DFT results

HF-dosed α-cristobalite SiO₂(101) (0.6 nm⁻² HF on a surface with 4.9 nm⁻² F), recoil ejection of SiF(OH) from the surface, 17.18 eV recoil of SiF(OH) as a whole along the outward surface normal, 2 Si-O bonds to the surface, Si 1.47 Å below the highest atom, 1.63 nm² cell, 0 K, single trajectory, departing fragment = kicked atoms plus any ligands still attached, minus any atoms that broke away | r2SCAN molecular dynamics | E_kin,n of the outgoing fragment at 7.5 fs 14.38 eV | E_kin,n of the outgoing fragment at 16.77 fs 9.27 eV | E_kin,n of the outgoing fragment at 26.88 fs 4.94 eV | E_kin,n of the outgoing fragment at 44.05 fs 1.26 eV | E_kin,n of the outgoing fragment at 74.57 fs 0.45 eV
(111)-oriented Si slab terminated with one H per top atom and then given 5.2 Br-for-H substitutions per nm², recoil ejection of SiBr from the surface, kick along the outward normal to the group SiBr as a whole, which has 3 Si-Si bonds to the surface and whose Si lies 2.23 Å below the highest atom, 1.15 nm² cell at 0 K, one trajectory after a recoil of 16.42 eV, the departing fragment being the kicked atoms with any ligands that hung on them, less any that have broken away | r2SCAN molecular dynamics | E_kin,n of the outgoing fragment at 9.63 fs 15.55 eV | E_kin,n of the outgoing fragment at 19.78 fs 13.46 eV | E_kin,n of the outgoing fragment at 30.3 fs 11.27 eV | E_kin,n of the outgoing fragment at 41.35 fs 9.74 eV | E_kin,n of the outgoing fragment at 54.94 fs 8.55 eV | E_kin,n of the outgoing fragment at 67.28 fs 7.61 eV
initially bare Al(110), then modified (added Cl: 6.7 per nm²), recoil ejection of Al from the surface, kick along the outward normal to the Al atom, which has 7 Al-Al and 2 Al-Cl bonds to the surface and lies 2.08 Å below the highest atom, 0.90 nm² cell at 0 K, one trajectory after a recoil of 8.192 eV, the departing fragment being the kicked atoms with any ligands that hung on them, less any that have broken away | r2SCAN molecular dynamics | E_kin,n of the outgoing fragment at 7.15 fs 7.28 eV | E_kin,n of the outgoing fragment at 15.41 fs 3.99 eV | E_kin,n of the outgoing fragment at 28.81 fs 0.89 eV | E_kin,n of the outgoing fragment at 56.86 fs 0.25 eV | E_kin,n of the outgoing fragment at 92.4 fs 0.41 eV | E_kin,n of the outgoing fragment at 119.67 fs 0.59 eV
initially bare amorphous InGaZnO4, then modified (O replaced by 2 F: 7.7 per nm²), recoil ejection of In from the surface, kick along the outward normal to the In atom, which has 2 In-O and 4 In-F bonds to the surface and lies 1.78 Å below the highest atom, 1.16 nm² cell at 0 K, one trajectory after a recoil of 8.822 eV, the departing fragment being the kicked atoms with any ligands that hung on them, less any that have broken away | r2SCAN molecular dynamics (remark: may be off, as the trajectory didn't conserve energy well; a learned potential made the glass) | E_kin,n of the outgoing fragment at 226.31 fs 0.52 eV | E_kin,n of the outgoing fragment at 271.31 fs 0.46 eV